First-principles data

Cu7Al in Fm-3m by r2SCAN meta-GGA → interband part of Im ε(ω) at a photon energy of 0.5 eV 86, interband part of Im ε(ω) at a photon energy of 0.75 eV 31, interband part of Im ε(ω) at a photon energy of 1 eV 12, interband part of Im ε(ω) at a photon energy of 1.25 eV 7.4, interband part of Im ε(ω) at a photon energy of 1.5 eV 5.3, interband part of Im ε(ω) at a photon energy of 2 eV 6.0
Ba2RhCuZn6 in Fm-3m by r2SCAN meta-GGA → V_zz(Ba) 0.00 ×10²¹ V/m², V_zz(Rh) 0.00 ×10²¹ V/m², V_zz(Cu) 0.00 ×10²¹ V/m², V_zz(Zn) -12.1 ×10²¹ V/m², Zn quadrupolar asymmetry parameter η_Q 0.00, magnitude of the Zn quadrupole coupling constant 35.6 MHz
Sr2Zn2Bi3 in Cmcm by r2SCAN+rVV10 → formation energy per atom -0.55 eV atom⁻¹
Na2MnNpTe4 in P2/m by r2SCAN+rVV10 → average Bader volume of Na 10.2 Å3, average Bader volume of Mn 14.5 Å3, average Bader volume of Np 22.7 Å3, average Bader volume of Te 45.6 Å3
BiAtBr4 in C2/c by r2SCAN+rVV10 → mean Bader charge on bismuth atoms 1.51 e, mean Bader charge on astatine atoms 0.32 e, mean Bader charge on bromine atoms -0.46 e
C20H10N4O2 in P-1 by r2SCAN+rVV10 → V_zz(O) -13.6 ×10²¹ V/m², O quadrupolar asymmetry parameter η_Q 0.45, magnitude of the O quadrupole coupling constant 8.41 MHz, frequency of the uppermost O NQR line 2.43 MHz
Sr5Ga2Ge in I4/mcm by r2SCAN meta-GGA → average Bader volume of Sr 25.0 Å3, average Bader volume of Ga 42.5 Å3, average Bader volume of Ge 62.3 Å3
Ca3AsP in C2/c by r2SCAN+rVV10 → conduction-band effective mass at 15° from the a axis 0.36 m₀, electron effective mass m_e* along the b direction 0.38 m₀, electron effective mass in a direction tilted 15 degrees from the perpendicular to the ab plane 0.44 m₀
LaBiSe3 in Pnma by r2SCAN+rVV10 → mean Bader charge on lanthanum atoms 1.82 e, mean Bader charge on bismuth atoms 1.20 e, mean Bader charge on selenium atoms -1.01 e
Y3PdO6 in R-3 by r2SCAN meta-GGA → magnetic moment 0.00 μB per atom
CaLaPdPt in Amm2 by r2SCAN meta-GGA → magnitude of the La quadrupole coupling constant 8.16 MHz, frequency of the uppermost La NQR line 1.65 MHz, V_zz(Pd) 8.13 ×10²¹ V/m², Pd quadrupolar asymmetry parameter η_Q 0.58, magnitude of the Pd quadrupole coupling constant 130 MHz, frequency of the uppermost Pd NQR line 36.8 MHz
YPt4ZnAl2 in R-3m by r2SCAN meta-GGA → interband part of Im ε(ω) at a photon energy of 3 eV 8.7, interband part of Im ε(ω) at a photon energy of 5 eV 6.6
BaTi8O16 in I-4 by r2SCAN+U → G-modulus 38.5 GPa, modulus of elasticity 106 GPa, Poisson's ratio σ 0.37, density 4.20 g/cc, bulk modulus −V(∂P/∂V) 139 GPa, universal anisotropy index (5G_V/G_R + K_V/K_R − 6) 12
NbFeB4 in P6/mmm by r2SCAN meta-GGA → cell volume per atom 8.4 Å^3/atom
NbPdAl in I4mm by r2SCAN meta-GGA → Nb 4d electron count per atom (filled states) 4.3, occupied Nb 4d band center relative to the Fermi level -2.23 eV, Pd 4d electron count per atom (filled states) 9.3, occupied Pd 4d band center relative to the Fermi level -4.02 eV, Al 3p electron count per atom (filled states) 2.2, occupied Al 3p band center relative to the Fermi level -3.84 eV
LaCuBi2 in P4/nmm by r2SCAN+rVV10 → formation energy per atom -0.65 eV atom⁻¹
monoclinic sodium antimony disulfide in C2/c by r2SCAN + SOC → spin splitting ΔE_VB 0.00 meV, valence-band spin-splitting strength α_v 0.00 eV Å, spin splitting Δ_CB 0.00 meV, conduction band spin splitting parameter α_c 0.00 eV Å
CaSb3O(PO4)3 in P2_1/m by r2SCAN meta-GGA → electron effective mass m* 1.10 m₀
Ta3Nb4Co6 in R-3m by r2SCAN meta-GGA → largest spin magnetic moment in an atom-centered sphere 1.00 μB, min E(other magnetic orders) − min E(altermagnetic orders) -2.5 meV per magnetic atom
CaCr2HfO6 in R3 by r2SCAN+U → conduction-band effective mass parallel to the ab plane 4.2 m₀, effective electron mass in the c direction 4.1 m₀
V2Mn in Cmcm by r2SCAN meta-GGA → magnetization 0.035 T, spin polarization P at the Fermi energy -1 %
Na4LiCe3O8 in R-3m by HSE06 hybrid DFT → magnitude of the largest Ce magnetic moment within atomic spheres 0.73 μB
Zr3NiIrPtAl3 in P-6 by r2SCAN meta-GGA → G-modulus 67.7 GPa, modulus of elasticity 178 GPa, Poisson's ratio σ 0.32, density 8.70 g/cc, bulk modulus −V(∂P/∂V) 163 GPa, universal anisotropy index (5G_V/G_R + K_V/K_R − 6) 1.6
Co3Ni3Rh2 in Pmmn by r2SCAN meta-GGA → Rh local moment 0.90 μB